Simulation summary

- thermal ALD of Rh on Rh(111) from Rh(Me-amd)(CO)2, then AlH3(N(CH3)3), doses: 10 Pa for 2 s then 100 Pa for 10 s, with 5 s purges, Me-amd: N,N'-dimethylacetamidinate: a mean-field microkinetic model on rev-vdW-DF2 (worse than guessing on published processes) (remark: this model missed its lab check; the model has no sink for the precursor's carbon, so any that stays limits growth; by-products leave only because the model's crowding weakens their binding; the cycles deposit an excess of the co-reactant's metal, with solid RhAl favoured; the co-reactant alone keeps depositing its own metal) net growth per cycle (GPC) of Rh at 100 °C 0.00 atoms/nm², net growth per cycle (GPC) of Rh at 200 °C 0.00 atoms/nm²